DFT results

| compound | space group | system | method | remark | result |
|---|---|---|---|---|---|
| MnHg2Te3 | Cm | - | PBE | - | net magnetization 0.00 μ_B/atom |
| ordered Ge0.25Si0.75C | R3m | - | GFN1-xTB (tight binding) | doubtful: it relaxed to a cell whose proportions differ from the given one's by over 8% | cell volume per atom 12.4 Å3/atom |
| parascandolaite (potassium magnesium trifluoride) | - | (110) biaxial strain, ε = +0.5% | PBE | - | calculated VBM–CBM gap 6.92 eV |
| VReS2Te2 | P-6m2 | +1.5% biaxial strain in the (0001) plane | PBE+D3(BJ) | - | relative change in the (0001) interplanar spacing -0.794 % |
| CdNiO2 | R-3m | - | BLYP | doubtful | D(E) averaged from about 0.2 eV below to about 0.2 eV above E_F 0.061 states/eV per atom; spin polarization ratio near the Fermi energy 43.37 % |
| 1T-SnSe2 | P-3m1 | +2.25% uniaxial strain along [11-20] | revPBE+D3(BJ) | - | total energy per atom referenced to zero strain 3.389 meV/atom; σ_uniaxial (tensile > 0) 1.891 GPa |
| Mn3SeO6 | R-3 | at the lattice parameters of Mn3TeO6 | PBE | - | net magnetization 1.30 μ_B/atom |
| PtMoTe4 | P2/m | P = 1 GPa | rev-vdW-DF2 | - | calculated VBM–CBM gap 0.00 eV |
| HfWTi2Si4 | Pm | - | LDA | - | D(E) averaged from about 0.2 eV below to about 0.2 eV above E_F 0.540 states/eV per atom |
| GeGaSbSe4 | - | atomically thin sheet | PBE | - | mean NN distance 2.648 Å; out-of-plane distance between the outermost atoms 10.28 Å; lattice parameter a 3.878 Å; lattice parameter b 6.869 Å; Ga-site bond length averaged over the 6 nearest neighbours 2.773 Å |
| VSeTe | P-3m1 | - | LDA (VWN) | - | net magnetization 0.26 μ_B/atom |
| In2AlP2Sb | Imm2 | - | PBEsol | doubtful: the gap is so narrow that the bands may be inverted | direction-averaged hole mass m_h (harmonic mean) 0.097 m_0 |
| Nb4V2C3N3 | P3m1 | (11-20) biaxial strain, ε = +3% | PBEsol | - | cell volume per atom 10.5 Å3/atom |
| ZrCr4Si2 | P42/mnm | - | PBE | - | net magnetization 0.00 μ_B/atom |
| Al4NP2Sb | P-4m2 | - | PBE | - | E_form -0.42 eV/atom |
| PdAl2 | Fm-3m | - | TPSS | - | softest optical mode frequency at q = 0 (negative if unstable) 240.7 1/cm |